| compound | space group | system | theory | remark | result |
|---|---|---|---|---|---|
| emplectite (BiCuS2) | - | - | r²SCAN + spin-orbit coupling | The undoped crystal's own electrons and holes change the coefficient by 10 μV/K or more up to 10¹⁹ per cm³ at 600 K and up to 10²⁰ at 900 K, and the second set's often at heavier doping and lower temperature too. Those values, of which some even have their sign reversed, hang on the gap, and on giving electrons and holes the same relaxation time. r2SCAN usually makes a gap too narrow. HSE06 gives these bands a gap of 1.07 eV | undoped Seebeck coefficient with scattering by density of states (300 K) -863 μV/K; undoped Seebeck coefficient with scattering by density of states (600 K) -381 μV/K; undoped Seebeck coefficient with scattering by density of states (900 K) -237 μV/K |
| NdCu3Fe4O12 | Im-3 | - | r²SCAN+U | - | mean on site force constant (Nd) 170 N/m; mean on site force constant (Cu) 356 N/m; mean on site force constant (Fe) 232 N/m; mean on site force constant (O) 202 N/m |
| RhSi3P2 | P1, No. 1 | - | r2SCAN meta-GGA | signs depend on the cell's orientation | piezoelectric stress coefficient (e11) -0.09 C/m²; piezoelectric stress coefficient (e12) -0.05 C/m²; piezoelectric stress coefficient (e13) -0.02 C/m²; piezoelectric stress coefficient (e14) 0.02 C/m²; piezoelectric stress coefficient (e15) -0.02 C/m²; piezoelectric stress coefficient (e16) -0.02 C/m² |
| C6H4Cl2N2NiO | P2/c, No. 13 | - | r²SCAN+rVV10 | without LO-TO splitting | highest zone-center phonon 3227 cm⁻¹ |
| TiFeRhAl | F-43m | at 600 K | r2SCAN meta-GGA | - | frequency below which heat is carried (50%) 140 cm-1; frequency below which heat is carried (90%) 266 cm-1 |
| ZnO | P3m1 | holes | r²SCAN + spin-orbit coupling | The undoped crystal's own electrons and holes change the coefficient by 10 μV/K or more up to 10¹⁸ per cm³ at 900 K, and the second set's often at heavier doping and lower temperature too. Those values hang on the gap, and on giving electrons and holes the same relaxation time. r2SCAN usually makes a gap too narrow. HSE06 gives these bands a gap of 2.44 eV | Seebeck coefficient at 300 K (doping 1e+18 per cm³) 634 μV/K; Seebeck coefficient at 300 K (doping 1e+19 per cm³) 437 μV/K; Seebeck coefficient at 300 K (doping 1e+20 per cm³) 251 μV/K; Seebeck coefficient at 300 K (doping 1e+21 per cm³) 103 μV/K |
| Cs2Pt3S4 | Fmmm, No. 69 | p-type carriers | HSE06 + spin-orbit coupling | - | highest power factor over relaxation time (300 K) 6.8 ×10¹⁰ W/(m K² s); highest power factor over relaxation time (600 K) 12 ×10¹⁰ W/(m K² s); highest power factor over relaxation time (900 K) 13 ×10¹⁰ W/(m K² s) |
| TiP2S8 | P-4n2, No. 118 | - | r²SCAN+rVV10 | without LO-TO splitting | highest zone-center phonon 656 cm⁻¹ |